| compound | space group | case | theory | remark | result |
|---|---|---|---|---|---|
| OH/4H-SiC(0001) (1 OH on every top-layer Si) | - | surface O atom (bonded to Si, and to Hf of the adsorbate; level with the adsorbate-free surface's top heavy atom) beside the adsorbed product of the step O-H* + Hf(NMe2)4 → O-Hf(NMe2)3* + HNMe2, adsorbed at an areal density of 1.02/nm² | PBEsol ΔSCF on r2SCAN+rVV10 geometries | its lab check passed, but had no case like this; an idealized termination; the product may have lower forms | core-level O 1s binding energy (from the vacuum level of the adsorbate-free surface, calibrated to one measured line) 534.91 eV |
| gaseous TaBr | - | name: tantalum monobromide | PBE0-D3(BJ)//ωB97X-D3(BJ) | not checked against measurements; a ground state's spin is unsure; not a one-electron transition, so may not be a spectrum's first strong band | vertical electron affinity 1.25 eV |
| non-crystalline SiO2 with 4.1 surface OH groups per square nanometer | - | tetrakis(dimethylamido)hafnium adsorbed on a full inhibitor layer of acetic acid (bound by AcOH + OH* → C2H3O2* + H2O; 3.4 per nm²), less one molecule per cell,, slab cell with a surface area of 1.45 nm² | optB88-vdW//r2SCAN+rVV10 | not checked against measurements; one patch of a glass that a learned potential made; the slab has a lower form | molecular adsorption energy (negative if bound) -1.18 eV |
| bare C54-TiSi2(001) | - | surface Si atom (bonded to 2 Si and 3 Ti, and to O of the adsorbate; 0.2 Å below the adsorbate-free surface's top heavy atom) beside reacted O3 (split into 3 × O (on Si and Ti)), coverage 0.64 per nm² | RPBE ΔSCF on r2SCAN+rVV10 geometries | its lab check passed, but had no case like this; the thin slab distorts; the surface is metastable, as it has a lower form; other products may be lower | core-level Si 2p3/2 binding energy (from the Fermi level, calibrated to one measured line) 99.88 eV; core-level Si 2p3/2 binding-energy shift (relative to the substrate's own line) 0.80 eV |
| the reaction H2O2* + Cl* → OOH* + HCl* on Rh(111) | - | - | r2SCAN+rVV10//rev-vdW-DF2 | the same calculation in rev-vdW-DF2 missed its lab check; only an estimate, as no saddle converged; the slab's lower magnetic state isn't used; the top lies below the separated reactants or products | activation barrier from the separately adsorbed reactants 1.29 eV |
| reaction Mo(OH)* + H* → Mo* + H2O* on Mo/N-terminated β-Mo2N(001) | - | - | RPBE//rev-vdW-DF2 | the saddle is only one stage's, and another may be higher; a much lower path may exist; DFT didn't follow the whole path | activation barrier from the separately adsorbed reactants 2.21 eV |
| amorphous InGaZnO4 (cooled at 3 K/ps) | - | O atom (bonded to 1 In and 2 Ga; 3.04 Å from the defect) at an O vacancy (charge 0; the missing O was bonded to 3 In; nearest metals In at 1.7 Å, In at 2.1 Å, In at 2.4 Å, Ga at 2.9 Å and Ga at 3.5 Å) | LAK on r2SCAN geometries | such values missed their lab check; a learned potential made the glass | quadrupole coupling C_Q of ¹⁷O 2.28 MHz |
| reaction H2* + F* → HF* + H* on Ru/Si-terminated CsCl-type RuSi(110) | - | - | RPBE//rev-vdW-DF2 | not checked against measurements | reaction energy (each species adsorbed separately) 0.62 eV |
| interstitial H in amorphous In-Ga-Zn oxide (In:Ga:Zn = 3:1:2) | - | charge -1, as a hydroxyl whose O is bonded to Ga at 1.94 Å, In at 2.26 Å, with the next O 2.06 Å from H | r²SCAN | a learned potential made the glass; this method's wavenumbers just missed their lab check | harmonic O-H stretch wavenumber 3554 cm-1; O-H bond length 0.975 Å; Bader charge of H 0.59 e |
| molybdenite (molybdenum disulfide) | P63/mmc | chlorine at an interstitial site | HSE06 | a lower state may be missing; this method missed its lab check | transition level above valence band (+1/-1) 0.49 eV; transition level below conduction band (+1/-1) 0.95 eV |
| wurtzite gallium nitride | - | substitutional sodium on the gallium site, charge -1, spin 1/2, about Cs symmetry, nucleus: N with 4 Ga at 1.94 to 1.96 Å, 2.93 Å from the atom with the most spin, mean of 2 alike | HSE06 | - | net p spin on the atom (in its PAW sphere) 0.035 electrons |
| 180° wall with an (010) wall plane in the polar o-phase (Pca2_1) of Hf0.875Ti0.125O2 | - | tetragonal distortion pattern reversed across the wall, polar layers aligned, Pbca-like at the wall, single random configuration of 168 sites | r2SCAN+rVV10 | - | mean bond length of Hf (inside a domain) 2.140 Å; mean bond length of Ti (inside a domain) 2.073 Å; mean bond length of Hf (at the wall) 2.140 Å |
| Ru6 adsorbed on single-layer 1T-PtSe2 | - | no reaction with the surface | GGA-PBEsol | the same calculation in r2SCAN+rVV10 missed its lab check; rests on an intact structure that is metastable against reacting with the surface; the flat form isn't level | energy of the heaped or upright form less the flat-lying form -1.76 eV |
| gaseous NOI⁻ | - | doublet, in loosely held pieces, anion of: iodooxonitrogen | ωB97X-D3(BJ) | - | N-O distance 1.148 Å; N-I distance 3.367 Å; I-N-O angle 106 degrees |
| non-crystalline In–Ga–Zn oxide with [In]:[Ga]:[Zn] = 1:1:2 | - | O atom (bonded to 3 Zn; to 4 Zn without the defect; 2.08 Å from the defect) at an O vacancy (charge +2; the missing O was bonded to 1 In and 3 Zn; nearest metals Zn at 2.0 Å, Zn at 2.0 Å, Zn at 2.3 Å, In at 2.4 Å and In at 3.3 Å) | r²SCAN | not checked against measurements; a learned potential made the glass; includes a lasting rearrangement of the glass; without the cell's charged background, about 0.2 eV higher per unit of positive charge; with the core hole its sign may differ | initial-state O 1s binding-energy shift (relative to its element's mean in the defect-free film) -0.29 eV; initial-state O 1s binding-energy shift (relative to the same atom without the defect) -0.29 eV |
| amorphous Ta2O5 with 4.7 OH per nm² | - | bis(ethylcyclopentadienyl)ruthenium adsorbed on a full inhibitor layer of aniline (bound by aniline + OH* → C6H6N* + H2O; 3.9 per nm²), less one molecule per cell,, 1.27 nm² cell | HSE06-D3(BJ)//r2SCAN+rVV10 | not checked against measurements; crowded by its periodic images; one patch of a glass that a learned potential made; the slab has a lower form | molecular adsorption energy (negative if bound) -0.80 eV |